First-principles data

r2SCAN+rVV10 predicts that (001)-oriented polar orthorhombic Hf0.5Zr0.5O2 (space group Pca2_1) between short-circuited (110)-oriented tungsten electrodes (8 cation planes thick, ordered alloy, bcc W strained to fit the film, abrupt single-domain model, polarization counted from cubic fluorite, with Mg in place of all the outermost cations and 1 O removed for each outermost cation at its top interface, polarized toward the top interface, at the interface that the polarization points away from) (remark: not checked against measurements; the film became distorted at an interface) has an interplanar distance from the film's interfacial cation layer to the nearest electrode plane of 2.81 angstrom, an out-of-plane buckling of the electrode's atomic layer adjacent to the film of 0.23 angstrom, a Q_Bader/A of the electrode's nearer half of 3.38 e/nm², a ⟨q_Bader⟩ of the film's outermost O atoms of -1.25 e and a maximum protrusion of film oxygen beyond the film's outermost cations of 1.50 angstrom.
r2SCAN+rVV10 predicts that a wurtzite AlN(0001) thin-film capacitor with its top and bottom Pt(111) electrodes shorted together (8 cation planes thick, fcc Pt strained to fit the film, abrupt single-domain model, with 1/3 H added for each outermost cation at its top interface, polarized away from the top interface, at the interface that the polarization points toward) (remark: not checked against measurements; an electrode reconstructed) has an interplanar distance from the film's interfacial cation layer to the nearest electrode plane of 2.35 angstrom, an out-of-plane buckling of the electrode's atomic layer adjacent to the film of 0.13 angstrom, a Q_Bader/A of the electrode's nearer half of -6.93 e/nm², a ⟨q_Bader⟩ of the film's outermost N atoms of -2.35 e and a maximum protrusion of film nitrogen beyond the film's outermost cations of -0.62 angstrom.